PBEsol predicts that lead replacing germanium in ScAlGe [I4/mmm] (site fraction 1/10) has a lattice parameter a of 3.959 Å, a unit-cell parameter c of 13.76 Å, an average bond length at the dopant site (9 nearest neighbors) of 2.898 Å and a change in cell volume per atom of 2.316 %.